SnCdSeTe [R-3m, rhombohedral] was studied in GGA-PBEsol, where its density of states within about 0.2 eV of the Fermi level equals 0.127 states/eV per atom, its shear modulus (Hill average) equals 25.50 GPa, its Young's modulus (Hill average) equals 66.59 GPa, its elastic constant C11 equals 90.05 GPa, its elastic constant C12 equals 39.29 GPa and its elastic constant C13 equals 43.82 GPa.
NiCuTe [F-43m] (at 20 GPa) was studied in MS2, where its density of states within about 0.2 eV of the Fermi level equals 0.413 states/eV per atom and its mean Fermi velocity equals 7.323 10⁵ m/s.
Within r2SCAN+SOC, CoTa2 [I4/mcm, tetragonal] is found to have a density of states within about 0.2 eV of the Fermi level of 0.830 states/eV per atom.
Ag9Au [P4/mmm] was studied in HSE (remark: doubtful), where its density of states within about 0.2 eV of the Fermi level equals 0.243 states/eV per atom.
Within LAK, ScNi2Al [P63/mmc] is found to have a density of states within about 0.2 eV of the Fermi level of 0.795 states/eV per atom.
Within r²SCAN, NbPdSi [P-62m] is found to have a density of states within about 0.2 eV of the Fermi level of 0.815 states/eV per atom.
WTaSi2C4 [P3m1, trigonal] was studied in GGA-PBEsol, where its density of states within about 0.2 eV of the Fermi level equals 0.306 states/eV per atom.
ZnRu3 [I4/mmm, tetragonal] was studied in HSE, where its density of states within about 0.2 eV of the Fermi level equals 0.783 states/eV per atom, its mean Fermi velocity equals 5.333 10⁵ m/s, its shear modulus (Hill average) equals 102.9 GPa, its Young's modulus (Hill average) equals 274.4 GPa, its elastic constant C11 equals 367.1 GPa and its elastic constant C12 equals 263.6 GPa.
GaAg2CaGe [I4mm, tetragonal] was studied in LDA+U, where its density of states within about 0.2 eV of the Fermi level equals 0.419 states/eV per atom.
Within GGA-PBEsol, InNi4Gd [F-43m, cubic] is found to have a density of states within about 0.2 eV of the Fermi level of 0.678 states/eV per atom, a spin polarisation near the Fermi level of 3.05 % and a largest spin moment on one atom of 6.910 μB.
niobium monotelluride [P6_3/mmc, hexagonal] was studied in rMS-RPBEl, where its density of states within about 0.2 eV of the Fermi level equals 0.725 states/eV per atom and its mean Fermi velocity equals 4.653 10⁵ m/s.
CuPt5 [P-62m, hexagonal] was studied in WC, where its density of states within about 0.2 eV of the Fermi level equals 1.577 states/eV per atom.